DFT results

With PET-OMat-S (machine-learned potential), we obtain for La2FeIn (space group P4/mmm) (remark: doubtful: it relaxed to a cell whose proportions differ from the given one's by over 8%; without LO-TO splitting) an ω_max(Γ) of 117 cm-1.

With DFT (PBEsol), we obtain for MoRuAl (space group P-6m2) (remark: without LO-TO splitting) an ω_max(Γ) of 391 cm-1.

With hybrid DFT (HSE06), we obtain for Ti4InN2S (space group P-6m2) (remark: without LO-TO splitting) an ω_max(Γ) of 588 cm-1.

Calculations on Zr2SnSe6 (space group P-31m) with optB88-vdW (remark: without LO-TO splitting) yield an ω_max(Γ) of 233 cm-1.

With PET-OMat-S (machine-learned potential), we obtain for PtTlSe (space group C2/m) (remark: without LO-TO splitting) an ω_max(Γ) of 214 cm-1.

Calculations on In5BAs6 (space group Pm) with PET-OMAD-S (machine-learned potential) (remark: without LO-TO splitting) yield an ω_max(Γ) of 560 cm-1.

With PET-OMat-S+D3(BJ) (machine-learned potential), we obtain for C4HClN2S2 (space group P21/c) (at 1.5 GPa) (remark: without LO-TO splitting) an ω_max(Γ) of 3100 cm-1.

Calculations on MoW6Al (space group R-3m) with DFT (PBEsol) (remark: without LO-TO splitting) yield an ω_max(Γ) of 319 cm-1.

Calculations on Cs2WO3 (space group P-62c) with PET-OMAD-S (machine-learned potential) (remark: without LO-TO splitting) yield an ω_max(Γ) of 895 cm-1.

Calculations on W5Se2 (space group I4/mmm) with HSE06+D3(BJ) (remark: without LO-TO splitting) yield an ω_max(Γ) of 232 cm-1.

Calculations on tritungsten carbide (space group Pnma) with DFT (PBEsol) (remark: without LO-TO splitting) yield an ω_max(Γ) of 684 cm-1.

With DFT (PBEsol), we obtain for Co3Pd5 (space group P4/mmm) (remark: without LO-TO splitting) an ω_max(Γ) of 252 cm-1.

Calculations on C32H34N2O2S2 (space group P-1) (at 4.5 GPa) with HSE06+D3(BJ) (remark: without LO-TO splitting) yield an ω_max(Γ) of 3306 cm-1.

Calculations on SbGaO3 (space group Pm-3m) with DFT (PBEsol) (remark: without LO-TO splitting) yield an ω_max(Γ) of 699 cm-1.

With PET-OMat-S (machine-learned potential), we obtain for FeCo6Pt7 (space group C2/m) (remark: without LO-TO splitting) an ω_max(Γ) of 236 cm-1.

With DFT (PBEsol), we obtain for HfSiSe (space group P4/nmm) (+2% biaxial strain in the (100) plane) (remark: without LO-TO splitting) an ω_max(Γ) of 325 cm-1.

With rVV10, we obtain for C10H2I2O2S2 (space group P2_1/c) (at 3 GPa) (remark: without LO-TO splitting) an ω_max(Γ) of 3137 cm-1.

With DFT (PBEsol), we obtain for Au3PSSe3 (space group Cm) (remark: without LO-TO splitting) an ω_max(Γ) of 479 cm-1.

Calculations on NpIr2Si2 (space group P4/nmm) (uniaxial strain ε = +2.25% along [001]) with DFT (PBEsol) (remark: not the ground state; without LO-TO splitting) yield an ω_max(Γ) of 443 cm-1.

Calculations on ZrGe2O6 (space group P-31m) with DFT (PBEsol) (remark: without LO-TO splitting) yield an ω_max(Γ) of 744 cm-1.

With MACE-MPA-0 (machine-learned potential), we obtain for Pb3SnSSe3 (space group Cm) (remark: without LO-TO splitting) an ω_max(Γ) of 174 cm-1.

With PET-MAD-S 1.6+D3(BJ) (machine-learned potential), we obtain for Nb3VS10 (space group Pm) (remark: without LO-TO splitting) an ω_max(Γ) of 603 cm-1.

With PET-OMat-S (machine-learned potential), we obtain for V4Mo3Rh (space group P4/mmm) (remark: without LO-TO splitting) an ω_max(Γ) of 299 cm-1.

Calculations on Cu2HgSiSSe3 (space group Cm) with DFT (r2SCAN) (remark: without LO-TO splitting) yield an ω_max(Γ) of 465 cm-1.